{"compound": "adsorbate-free β-Ga₂O₃(010)", "system": "F atom (in F4Mo; bonded to Mo; F-Mo 1.82 Å) of reacted MoF6 (split into F4Mo (on Ga and O) and 2 × F (on Ga)), surface coverage 0.73 nm⁻²", "method": "r²SCAN+rVV10", "remark": "the surface is metastable, as it has a lower form; other products may be lower", "height above the adsorbate-free surface's top heavy atom [Å]": 2.0}
{"compound": "hydroxylated monoclinic HfO2(001), with 7.6 bridging OH per nm²", "system": "F atom (bonded to Mo; F-Mo 1.84 Å; one of 2 alike) of intact adsorbed MoF6, coverage 0.95 per nm²", "method": "r²SCAN+rVV10", "remark": "at best metastable, as a reacted form is lower", "height above the adsorbate-free surface's top heavy atom [Å]": 2.6}
{"compound": "a-InGaZnO₄ (6.9 OH/nm²)", "system": "C atom (in CH3Ga; bonded to 3 H and Ga) of the adsorbed product of the step O-H* + O-GaMe2* → (O)2GaMe* + CH4 (earlier: GaMe3 binds at O-H and loses Me as CH4), surface coverage 0.86 nm⁻²", "method": "r²SCAN+rVV10", "remark": "one small patch, and a learned potential made the glass; the surface is metastable, as it has a lower form; the product may have lower forms", "height above the adsorbate-free surface's top heavy atom [Å]": 0.8}
{"compound": "p(2×2)-O/Ir(111) (0.25 ML, fcc hollow)", "system": "Cl atom (bonded to Nb; Cl-Nb 2.34 Å) of intact adsorbed NbCl5, surface coverage 0.98 nm⁻²", "method": "r²SCAN+rVV10", "remark": "partly dissociated, with a bond stretched by over 18%; at best metastable, as a reacted form is lower; a bond of the surface opens", "height above the adsorbate-free surface's top heavy atom [Å]": 3.9}
{"compound": "bare α-Al₂O₃ (0001) substrate", "system": "Cl atom (in Cl2Si; bonded to Si, and to Al of the surface; Cl-Si 2.35 Å, Cl-surface Al 2.28 Å) of the adsorbed product of the step SiCl3* → SiCl2* + Cl* (earlier: Si2Cl6 dissociates at its bond to SiCl3; SiCl3 = trichlorosilyl), surface coverage 0.73 nm⁻²", "method": "r²SCAN+rVV10", "remark": "the product may have lower forms", "height above the adsorbate-free surface's top heavy atom [Å]": 2.4}